| compound | symmetry | case | theory | result |
|---|---|---|---|---|
| Fe7PtPd6 | #123 | - | SevenNet-l3i5 (machine-learned potential) | Hill-averaged shear modulus GH 49.29 GPa; Hill-averaged Young's modulus 133.9 GPa; c11 218.2 GPa; c12 83.66 GPa; c13 150.1 GPa; c33 272.3 GPa |
| ruthenium diphosphide (RuP2) | #58 | on the lattice of RuAs2 | DFT (PBE) | Hill-averaged shear modulus GH 98.21 GPa; Hill-averaged Young's modulus 209.6 GPa; νH 0.067; polycrystalline longitudinal sound velocity 6.345 km/s; polycrystalline transverse sound velocity 4.322 km/s |
| NiFe5Pt2 | #65 | - | MACE-MPA-0 (machine-learned potential) | Hill-averaged shear modulus GH 64.95 GPa; Hill-averaged Young's modulus 173.8 GPa; νH 0.338; polycrystalline longitudinal sound velocity 4.771 km/s; polycrystalline transverse sound velocity 2.361 km/s; Debye characteristic temperature from elastic data 335.8 K |
| ordered NiAs0.5Sb0.5 | #187 | - | MACE-MPA-0 (machine-learned potential) | Hill-averaged shear modulus GH 49.33 GPa; Hill-averaged Young's modulus 129.9 GPa; c11 187.7 GPa; c12 104.6 GPa; c13 73.94 GPa; c33 183.9 GPa |
| CdZn3O2Te2 | #115 | - | MACE-MPA-0 (machine-learned potential) | Hill-averaged shear modulus GH 14.07 GPa; Hill-averaged Young's modulus 39.51 GPa; c11 88.56 GPa; c12 59.71 GPa; c13 57.67 GPa; c33 88.07 GPa |
| ordered GaP0.5Sb0.5 | #115 | on the lattice of In2PSb | SevenNet-l3i5 (machine-learned potential) | Hill-averaged shear modulus GH 20.98 GPa; Hill-averaged Young's modulus 36.90 GPa; c11 38.90 GPa; c12 -4.55 GPa; c13 -2.29 GPa; c33 30.02 GPa |
| ordered GeSe0.5Te0.5 | #166 | - | PET-OMat-S (machine-learned potential) | Hill-averaged shear modulus GH 31.84 GPa; Hill-averaged Young's modulus 79.30 GPa; c11 91.80 GPa; c12 24.03 GPa; c13 39.38 GPa; c33 78.09 GPa |
| Zn2In2O5 | P63/mmc | - | MACE-MPA-0 (machine-learned potential) | Hill-averaged shear modulus GH 44.01 GPa; Hill-averaged Young's modulus 119.2 GPa; c11 208.8 GPa; c12 140.8 GPa; c13 82.51 GPa; c33 201.9 GPa |